Simulation summary

the reaction Rh(acac)(CO)2* → Rh(CH3C(O)CHC(CH2)O)(CO)2* + H* on Rh(211) precovered with 5.6 CH3 per nm², 1.78 nm² cell, acac: acetylacetonate by optB88-vdW//rev-vdW-DF2 (remark: the same calculation in rev-vdW-DF2 missed its lab check on clean surfaces' barriers; it binds differently on the clean surface) => energy of the transition state less that on the clean surface, both relative to the gas 1.69 eV
the reaction Si2H6* → SiH3SiH2* + H* on Si-terminated NbSi2(10-12) precovered with 6.5 Br per nm², 1.53 nm² cell by harmonic transition-state theory on r²SCAN+rVV10//rev-vdW-DF2 (remark: the same calculation in rev-vdW-DF2 missed its lab check on clean surfaces' barriers; the surface itself rearranges; the layer rearranges into a higher form than its reference, and a lower one may exist; an adsorbed state may be short-lived; the saddle has no imaginary mode on a rigid slab; DFT didn't follow the whole path) => log10 of the backward rate constant in s⁻¹ (300 °C, per site at unit coverages) 2.7
wurtzite AlN (P63mc), Os on Al's site, charge +2, spin 1/2, about Cs symmetry, nucleus: Os with 4 N at 1.87 to 2.01 Å, part of the defect and with the most spin by HSE06 (remark: transition-metal guests' couplings missed their lab check; much of the isotropic part may be the PAW potential's error; the PAW potential made test molecules' isotropic parts too large; the orbital term is left out, and may be large; the isotropic part lacks core polarization; in a test radical the isotropic part was over 25% off the all-electron value) => principal ¹⁸⁹Os hyperfine value (smallest in size) -166 MHz, principal ¹⁸⁹Os hyperfine value (middle in size) -173 MHz, principal ¹⁸⁹Os hyperfine value (largest in size) -386 MHz
intermetallic RhAl (Pm-3m), yttrium impurity atoms dissolved, chemical-potential range limited by precipitation of the pure elements or by vacancies forming spontaneously, without other compounds as competing phases by optB86b-vdW on r²SCAN geometries (remark: the same calculation in r2SCAN missed its lab check; may not be converged with the cell's size; this route is in doubt) => equilibrium activation energy of diffusion by Rh vacancies, from its most stable site (Rh-rich) 9.18 eV, equilibrium activation energy of diffusion by Rh vacancies, from its most stable site (Al-rich) 3.98 eV
near-interface H_i at the GaN(0001)/pseudomorphic Al<sub>0.5</sub>Ga<sub>0.5</sub>N interface, 0.1 Å into the Al0.5Ga0.5N from interface 2, the N face, (000-1), of GaN against Al0.5Ga0.5N, bonded to 1 Ga + 1 N at charge +1, bonded to 2 Al + 1 Ga at charge -1 by HSE06 (remark: one site in one model; one charge is only metastable; this method missed its lab check) => transition level above valence band of GaN (+1/0) 3.61 eV, transition level below conduction band of GaN (+1/0) -0.40 eV, transition level above valence band of Al0.5Ga0.5N (+1/0) 3.96 eV, transition level below conduction band of Al0.5Ga0.5N (+1/0) 0.19 eV
cobalt diffusion along the CSL heterointerface of Cu(111) and Al-terminated α-phase Al<sub>2</sub>O<sub>3</sub>(0001), 13:4 surface unit cells, twist angle 13.9°, in-plane strain in Al<sub>2</sub>O<sub>3</sub> of -4.2% and -4.2% by PBEsol (remark: the same calculation in r2SCAN missed its lab check; an idealized interface; the cell's two interfaces act on each other across the thin layer) => segregation energy from its most stable site in bulk Cu (negative if bound) -0.30 eV
cleavage of the SiH<sub>2</sub>-Si back bond (the Si-Si bond) by aqueous F⁻ and NH<sub>4</sub>⁺ on an edge of a ten-atom Si cluster capped with H, representing a Si(100) face, associative mechanism, 3 additional explicit waters, preformed etchant complex at 1 mol/L by LC-ωPBE-D3(BJ)/SMD//B3LYP-D4 (remark: this method missed its lab check) => Gibbs energy of the product complex relative to the separated reactants (25 °C) 1.5 kJ/mol
bare (111)-oriented platinum surface, ordered monolayer of the phosphonic acid C4H11O3P (R-PO(OH)2 → RPO3* + H2, R = butyl) by optB88-vdW on rev-vdW-DF2 geometries (remark: not checked against measurements; a small difference, which magnifies errors) => reaction energy per added molecule (on going from 3.75 to 4.28 per nm², negative if favourable) -0.6 eV, reaction energy per added molecule (on going from 4.28 to 5.00 per nm², negative if favourable) -0.1 eV
chlorine grain boundary diffusion in fcc copper at the Σ9 (114)[1-10] symmetric tilt GB by r²SCAN (remark: this method missed its lab check; may depend on the cell's width) => activation energy in the easiest direction minus the bulk's -0.40 eV, activation energy in the easiest direction minus the bulk's, plus the segregation energy -0.96 eV
Ti atom dissolved interstitially in amorphous Si<sub>2</sub>N<sub>2</sub>O, average of the lowest-energy sites of the cells by PBEsol on r²SCAN geometries (remark: not checked against measurements; a learned potential made the glass; the guest binds to a flaw of the glass in some cells; this method may prefer other sites; inside a band) => transition level above valence band (+3/+2) -0.72 eV
amorphous In-Zn oxide (In:Zn = 1:2), O atom (bonded to 1 In and 3 Zn; 3.86 Å from the defect) at interstitial H (charge -1; as a hydroxyl; nearest metals Zn at 2.2 Å, Zn at 2.2 Å, Zn at 2.6 Å, In at 2.7 Å and In at 2.9 Å) by r²SCAN (remark: not checked against measurements; a learned potential made the glass; it may ionize in a larger cell; metals trap two of the electrons, and in HSE06 such forms are almost never as stable as charge +1; without the cell's charged background, about 0.2 eV higher per unit of positive charge; with the core hole its sign may differ) => initial-state O 1s binding-energy shift (relative to its element's mean in the defect-free film) 0.29 eV, initial-state O 1s binding-energy shift (relative to the same atom without the defect) 0.41 eV
Br adatom on the Mo(321) surface with an initial Br areal density of 6.3 nm⁻², surface cell area 1.11 nm² by r²SCAN+rVV10//rev-vdW-DF2 (remark: the same calculation in rev-vdW-DF2 missed its lab check on clean surfaces) => adsorption energy (negative if bound) -3.46 eV, change in adsorption energy from the clean surface (positive if weaker) 1.01 eV
AlN in the flat-layer P6_3/mmc-type hexagonal structure (planarity imposed), with Sr on 4.17% and Ti on 4.17% of cation sites, stress-free, Al<sub>44</sub>Sr<sub>2</sub>Ti<sub>2</sub>N<sub>48</sub> SQS supercell, one configuration by r²SCAN+rVV10 => mean Bader charge of Al 2.52 e, mean Bader charge of Sr 1.35 e, mean Bader charge of Ti 2.07 e, mean Bader charge of N -2.45 e
gas-phase abstraction Rh(EtCp)(CO)2 + H → Rh(cyclo[C(CH2CH2)CHCHCHCH])(CO)2 + H2 by transition-state theory with Eckart tunneling on ωB97M-V//ωB97X-D3(BJ) (remark: not checked against measurements) => log10 of the reaction probability per collision (100 °C, high-pressure limit) -7.7, log10 of the reaction probability per collision (200 °C, high-pressure limit) -6.6, log10 of the reaction probability per collision (300 °C, high-pressure limit) -5.9, log10 of the reaction probability per collision (400 °C, high-pressure limit) -5.3
h-BN (P63/mmc), C on N's site, net spin 0 μB at charge +1 and 1 μB at charge 0 by DD-r²SCAN + one-dimensional multiphonon theory with HSE06 coupling (remark: such values missed their lab check badly, and real capture can be far faster) => direct multiphonon capture cross-section at 300 K (hole capture at charge 0) 2.2e-15 cm²
α-cristobalite SiO<sub>2</sub>(101) with a single-silanol density of 4.9 nm⁻², band of the symmetric Mo-Cl stretch of Cl bonded to Mo (one mode per cell) at the reacting site before the step O-MoCl4* + SiH4 → O-MoHCl3* + SiH3Cl (earlier: MoCl5 binds at O-H and loses Cl as HCl), cell area 1.6 nm² by rev-vdW-DF2 => mean length of the stretching bonds 2.262 Å
gas-phase ligand-exchange pathway from Ir(acac)(CO)<sub>2</sub> + GeH<sub>4</sub> to IrH(CO)<sub>2</sub> + GeH<sub>3</sub>OC(CH<sub>3</sub>)(CHC(CH<sub>3</sub>)(O)), acac: acetylacetonate by ωB97M-V//ωB97X-D3(BJ) (remark: not checked against measurements) => reaction enthalpy at 298 K 201.4 kJ/mol, Gibbs energy of reaction at 100 °C and 1 bar 176.9 kJ/mol, Gibbs energy of reaction at 200 °C and 1 bar 169.8 kJ/mol, Gibbs energy of reaction at 300 °C and 1 bar 162.7 kJ/mol, Gibbs energy of reaction at 400 °C and 1 bar 155.4 kJ/mol
reaction Al(dmap)(CH3)* → Al(dmap)* + CH3* on Al-terminated Ni2Al3(10-11), dmap: 1-dimethylamino-2-propoxide by rev-vdW-DF2 (remark: this method puts whole depositions too far uphill) => reaction energy (each species adsorbed separately) -0.04 eV
S-decorated O vacancy near the interface of amorphous SiO<sub>2</sub> on amorphous InGaZnO<sub>4</sub>, 6.4 Å into the a-InGaZnO<sub>4</sub> from interface 1 by HSE06 (remark: one site in one model; this method missed its lab check) => isotropic O-17 hyperfine coupling of the atom with the most spin (charge state +1) -99.3 MHz
second transition state in the aqueous cleavage of the Ga-O bond of Ga(OH)2(H2O)-OSn(OH)3 (a cluster model of an oxide of In, Ga, Zn or Sn, such as IGZO or ITO) by HF2⁻, 3 further explicit waters, etchant at 1 mol/L, a path on which the metal first binds the new group; at this point: Ga-F forms and H transfer by ωB97M-V/SMD//B3LYP-D4 => Ga-O Wiberg bond order (bond to the leaving group) 0.51, intrinsic atomic orbital charge on the central Ga 1.37 e, intrinsic atomic orbital charge on the leaving O -0.85 e, Ga-F Wiberg bond order (forming bond) 0.10
amorphous mixed oxide of indium, gallium and zinc in the atomic proportions 2:1:1, O atom (bonded to 2 Ga and 2 Zn; 3.63 Å from the defect) at interstitial H (charge +1; as a hydroxyl; nearest metals Ga at 2.4 Å, Ga at 2.6 Å, Ga at 2.8 Å, In at 3.1 Å and Zn at 3.1 Å) by r²SCAN (remark: not checked against measurements; a learned potential made the glass; without the cell's charged background, about 0.2 eV higher per unit of positive charge; with the core hole its sign may differ) => initial-state O 1s binding-energy shift (relative to its element's mean in the defect-free film) 0.49 eV, initial-state O 1s binding-energy shift (relative to the same atom without the defect) 0.00 eV
non-crystalline Ga-Zn oxide of metal composition Ga:Zn = 2:1, Ga atom (bonded to 4 O at 1.86 to 1.91 Å), undefected host, quenched structure no. 6 by r²SCAN with semicore states (remark: such values missed their lab check; a learned potential made the glass) => quadrupole coupling C_Q of ⁷¹Ga -20.6 MHz
rhombohedral BaTiO<sub>3</sub>, substitutional Bi impurity at the Ti site (BiTi) by DD-RSH-CAM (remark: this method missed its lab check) => highest stable charge 1 e, lowest stable charge -1 e
interstitial O near the interface of SiO<sub>2</sub> on the polar faces of 4H-SiC, 0.6 Å into the amorphous SiO2 from interface 2, the C face, (000-1), of 4H-SiC against SiO2, bonded to 1 C + 2 Si at charge +2, bonded to 2 Si at charge -2, Fermi level at the VBM of 4H-SiC, against O2 molecules by HSE06 (remark: one site in one model; not checked against measurements) => formation energy (charge +1) -1.26 eV, formation energy (charge 0) -2.20 eV, formation energy (charge -1) 0.93 eV, formation energy (charge -2) 3.64 eV
ferroelectric orthorhombic HfO<sub>2</sub>, defect pair of a substitutional Ta impurity at the Hf site and a substitutional Y impurity at the Hf site (TaHf–YHf), charge -1, spin 1/2, about C1 symmetry, nucleus: O with 3 Hf at 2.13 to 2.25 Å and 1 Ta at 2.14 Å, 2.14 Å from the atom with the most spin by r²SCAN on HSE06 geometries (remark: the electron may be partly the host's own; in a test radical the isotropic part was over 25% off the all-electron value) => isotropic ¹⁷O hyperfine coupling a -2.71 MHz, axial ¹⁷O hyperfine coupling b (A∥ = a + 2b) -3.30 MHz
Si2N2O (Cmc21), B on Si's site next to N on O's site, charge 0, spin 1, about C1 symmetry, nucleus: O with 2 Si at 1.62 to 1.63 Å, 4.86 Å from the atom with the most spin by r²SCAN on HSE06 geometries => quadrupole coupling eQVzz/h of ¹⁷O -5.16 MHz, net spin on the atom (in its Voronoi cell) 0.006 electrons
Ru(0001) with no preadsorbed species, band of the Zn-C stretch of CH2 bonded to C and Zn (one mode per cell) at the reacting site before the step ZnEt* → Zn* + Et* (earlier: ZnEt2 dissociates at its bond to Et), cell area 1.0 nm² by PBEsol => mean length of the stretching bonds 1.957 Å
mixed H/F-terminated Ge(111), made from the one-H-per-top-Ge-atom surface by replacing 7.2 H per nm² with F, reaction H(surface) + 1/2 F2(g) → F(surface) + 1/2 H2(g), 1.25 nm² surface cell by HSE06//r²SCAN+rVV10 (remark: r2SCAN+rVV10 missed its lab check on metals) => mean reaction energy (from zero up to this coverage) -2.99 eV
O_i in low-density a-InGaZnO<sub>4</sub> (ρ = 4.75 g/cm³), site whose relaxed q = 0 state is a peroxy group, bonds in Å: first O to Zn 1.92 and In 2.20, second O to In 2.14 and 2.31 by r²SCAN (remark: a learned potential made the glass; not checked against measurements, and a related check on crystals missed; the RPA puts such levels lower in energy; one site in one model; includes a lasting rearrangement of the glass) => transition level below conduction band (0/-2) 0.80 eV
short-circuited Cr(110)/Pca2_1-HfO<sub>2</sub>(001)/Cr(110) heterostructure, single-domain ferroelectric 8 cation planes thick, misfit taken up by straining bcc Cr, abrupt interfaces, taking P = 0 for cubic fluorite by RPBE on r²SCAN+rVV10 geometries (remark: the same calculation in HSE06 missed its lab check; the electrode is strained by up to 5.4%; sensitive to spin) => electron barrier (interface that the polarization points away from) 1.53 eV, electron barrier (interface that the polarization points toward) 1.69 eV, hole barrier (interface that the polarization points away from) 3.04 eV, hole barrier (interface that the polarization points toward) 2.88 eV
hydroxylated wurtzite ZnO(0001) with a bridging OH density of 5.6 × 10¹⁴ cm⁻², N atom (in H8NSi3; bonded to 3 Si, and to Zn of the surface) of reacted trisilylamine (split into H8NSi3 (on O and Zn) and H (on Zn)), surface coverage 0.92 nm⁻² by HSE06 ΔSCF on r²SCAN+rVV10 geometries (remark: its lab check passed, but had no case like this; the slab has an unscreened polarization field; the slab's own field lowers the top's lines by roughly 0.2 eV against the substrate's; other products may be lower) => core-level N 1s binding energy (from the vacuum level of the adsorbate-free surface, calibrated to one measured line) 401.21 eV
amorphous mixed oxide of indium, gallium and zinc in the atomic proportions 1:1:2, O atom (bonded to 2 Ga and 1 Zn; 3.04 Å from the defect) at an O vacancy holding one H (charge -1; as H on metal; the missing O was bonded to 1 In, 1 Ga and 2 Zn; nearest metals In at 1.6 Å, Ga at 1.6 Å, Zn at 2.5 Å, Ga at 2.9 Å and Zn at 2.9 Å) by r²SCAN (remark: not checked against measurements; a learned potential made the glass; metals trap two of the electrons, and in HSE06 such forms are almost never as stable as charge +1; without the cell's charged background, about 0.2 eV higher per unit of positive charge; with the core hole its sign may differ) => initial-state O 1s binding-energy shift (relative to its element's mean in the defect-free film) -0.17 eV, initial-state O 1s binding-energy shift (relative to the same atom without the defect) -0.23 eV